DFT results

Crystal	Symmetry	Functional	Result
AlInPAs	Pmm2, No. 25	HSE06@PBE	calculated energy band gap 1.79 eV
FeNi7	Fm-3m	PBEsol	cell volume per atom 10.5 A^3/atom